Computed values

[ωB97X-D3(BJ)] gaseous C2F⁺, triplet, cation of: fluoroethynyl radical: algebraically smallest Hirshfeld charge of an individual carbon atom = 0.32 e, Hirshfeld charge of the most positive carbon atom = 0.45 e, q_Hirshfeld(F) = 0.23 e, minimum Hirshfeld spin population on any C atom = 0.87, highest Hirshfeld-partitioned spin population at a single C center = 0.90, Hirshfeld atomic spin population of fluorine = 0.23